r2SCAN meta-GGA run on Pr₂Si₂S₇ [P1̄, triclinic] (remark: 4f levels left out) finished: theoretical band gap = 2.5 eV
HSE06 hybrid DFT run on LiSrYbAlSbSe₂ [R3̄m, rhombohedral] finished: theoretical band gap = 1.4 eV
HSE06 with spin-orbit coupling run on Be2GeSiP4 [I-42m] finished: theoretical band gap = 1.2 eV
DD-r2SCANH run on LiBeVO₄ [I4̄, tetragonal] finished: theoretical band gap = 6.8 eV
r2SCAN+rVV10 run on Rb₂Zn₆O₇ [Pnnm, orthorhombic] finished: theoretical band gap = 1.4 eV
GGA-PBEsol run on Ba6SrCuSn8O24 [Amm2] finished: theoretical band gap = 0.3 eV
HSE06 hybrid DFT run on CsLi₄AlAs₂S [Ibam, orthorhombic] finished: theoretical band gap = 2.3 eV
HSE06 hybrid DFT run on LuVO₃ perovskite finished: theoretical band gap = 2.4 eV
HSE06 hybrid DFT run on VBO₄ [I4̄, tetragonal] finished: theoretical band gap = 4.5 eV
r2SCAN meta-GGA run on Li₄BiNb₃O₁₂ [R3, rhombohedral] finished: theoretical band gap = 2.4 eV
HSE06 hybrid DFT run on ordered Ba₀.₅Sr₁.₅TiO₄ [P4mm, tetragonal] finished: theoretical band gap = 3.4 eV
r2SCAN+rVV10 run on LaPtCd₂ [Cmcm, orthorhombic] finished: theoretical band gap = 0.0 eV
r2SCAN+rVV10 run on Nd₄Bi₃Te [I4/mmm, tetragonal] (remark: 4f levels left out) finished: theoretical band gap = 0.0 eV
HSEsol run on Mg13InTe7Se7 [R3] finished: theoretical band gap = 1.6 eV
HSE06 hybrid DFT run on BTe [C2/m] finished: theoretical band gap = 2.4 eV
HSE06 hybrid DFT run on NaSr3SiS3 [P-1] finished: theoretical band gap = 2.3 eV